Computed values

r2SCAN meta-GGA gives Ge-III a r2SCAN gap without SOC of 0.72 eV.